Simulation summary

Calculations on adsorbed HCl on Si-terminated Mo₃Si(110) carrying 11.8 pre-adsorbed O per nm² (supercell area of 1.35 nm²) with optB88-vdW//rev-vdW-DF2 (remark: the same calculation in rev-vdW-DF2 missed its lab check on clean surfaces; the surface itself rearranges; an adsorbed state may be short-lived; the layer has a lower arrangement that the search missed) yield an adsorption energy (negative if bound) of -0.42 eV and a change in adsorption energy from the clean surface (positive if weaker) of -0.12 eV.

Calculations on NiCp(NO) adsorbed on Ni/Si-terminated NiSi(111) precovered with 5.2 CH3 per nm² (supercell area of 1.16 nm²) with r2SCAN+rVV10//rev-vdW-DF2 (remark: the same calculation in rev-vdW-DF2 missed its lab check on clean surfaces; the layer rearranges into a higher form than its reference, and a lower one may exist; an adsorbed state may be short-lived) yield an adsorption energy (negative if bound) of -1.18 eV and a change in adsorption energy from the clean surface (positive if weaker) of 2.09 eV.